Calculated properties

## C₁₄H₃₈N₄NiO₁₀ (P1̄, #2)
r2SCAN+rVV10 results
energy above hull: 85 meV/atom
cohesive energy: 4.23 eV/atom
density: 1.54 g/cm³